Calculated properties

compound	symmetry	case	theory	remark	result
non-crystalline Ga-Zn oxide of metal composition Ga:Zn = 1:5	-	O atom (bonded to 4 Zn; 3.72 Å from the defect) at an O vacancy (charge +2; the missing O was bonded to 1 Ga and 3 Zn; nearest metals Zn at 1.8 Å, Zn at 2.1 Å, Zn at 2.3 Å, Ga at 2.5 Å and Zn at 3.2 Å)	HSE06 on r2SCAN geometries	such values missed their lab check; a learned potential made the glass	¹⁷O quadrupole coupling C_Q (eQV_zz/h) 2.16 MHz
cubic yttrium(III) oxide	Ia-3	Fe dopant on an Y site, charge -2, spin 3/2, on the Y site with 6 O at a mean 2.28 Å, about C1 symmetry, nucleus: O with 3 Y at 2.17 to 2.23 Å, 2.84 Å from the atom with the most spin	DFT-HSE06	-	site-projected net spin of p character (PAW sphere) 0.013 electrons